DFT results

| crystal | space group | case | method | WF [eV] |
|---|---|---|---|---|
| (100) AgMg$_4$Ca surface | Pmma | half a plane of Mg termination above CaMgAg | r2SCAN meta-GGA | 3.4 |
| AgMgO2 | Cmmm | (130) surface, ending in half a plane of AgMg over O | r2SCAN meta-GGA | 4.6 |
| Pd6Te | R-3m | (0001) surface, ending in Te over Pd | r2SCAN meta-GGA | 4.5 |
| (10$\bar{1}$1) TaScN$_2$ surface | P6$_3$/mmc | Ta termination above N and Sc | r2SCAN meta-GGA | 3.5 |
| Sc3IrGa3Si2 | P-62m | (10-11) surface, ending in Ga over Sc | r2SCAN meta-GGA | 3.7 |
| (111) gamma′-NiFe$_3$N surface | - | N termination above Fe$_3$Ni | r2SCAN meta-GGA | 5.7 |
| (001) SnMoTi$_2$ surface | P4/mmm | half a plane of Sn termination above Ti | r2SCAN meta-GGA | 4.8 |
| (101) Mn$_2$BaGe$_2$ surface | I4/mmm | half a plane of Ba termination above Mn | r2SCAN meta-GGA | 2.1 |
| (001) MoHfSi surface | Pnma | Hf termination above Si | r2SCAN meta-GGA | 4.3 |
| (100) CoNbAs surface | Pnma | Nb termination above Co | r2SCAN meta-GGA | 3.9 |
| (111) CuPt$_7$ surface | Fm$\bar{3}$m | 4 Pt termination above Pt$_3$Cu | r2SCAN meta-GGA | 5.7 |
| (111) FeSi-type ruthenium monosilicide surface | P2$_1$3 | half a plane of Ru termination above 3 Si | r2SCAN meta-GGA | 4.8 |
| (011) RhNi$_2$S$_4$ surface | Imma | half a plane of Ni$_2$Rh termination above 4 S | r2SCAN meta-GGA | 5.7 |
| (0001) SnAuGd surface | P6$_3$mc | half a plane of Gd termination above Au | r2SCAN meta-GGA | 2.5 |
| LaRuBN | P4/nmm | (110) surface, ending in LaBN over Ru | r2SCAN meta-GGA | 2.0 |
| (101) D022 vanadium trialuminide surface | I4/mmm | Al termination above V | r2SCAN meta-GGA | 4.3 |
| HfCo2Si2 | I4/mmm | (103) surface, ending in Co over Si | r2SCAN meta-GGA | 4.5 |
| Y2CuGe6 | Amm2 | (100) surface, ending in CuGe4 over Y2Ge2 | r2SCAN meta-GGA | 4.9 |
| (110) MoW$_7$ surface | Im$\bar{3}$m | 4 W termination above W$_3$Mo | r2SCAN meta-GGA | 4.9 |
| (001) Sn$_2$AuLa$_2$ surface | C2/m | Sn termination above Au | r2SCAN meta-GGA | 3.8 |
| (100) FeLaSi$_2$ surface | Cmcm | FeLaSi2 termination above FeLaSi2 | r2SCAN meta-GGA | 3.6 |
| (101) Zn$_3$Rh$_4$Hf surface | P4/mmm | half a plane of Rh termination above 2 Zn | r2SCAN meta-GGA | 4.6 |
| (101) tetragonal molybdenum digermanide surface | - | Ge termination above Mo | r2SCAN meta-GGA | 4.9 |
| (10$\bar{1}$1) GaNbTiC surface | P$\bar{6}$m2 | half a plane of C termination above Ga and Nb | r2SCAN meta-GGA | 4.3 |